DFT results

With DD-RSH-CAM, we obtain for a missing S atom (v_S) in CdInAsS in R3m, no. 160 a (0/2+) thermodynamic transition level above the valence band edge of 0.49 eV and a (0/2+) thermodynamic transition level below the conduction band edge of 0.60 eV. With r2SCAN, we obtain for a-In0.17Sb0.13Se0.7 a low-frequency dielectric constant of 17.266.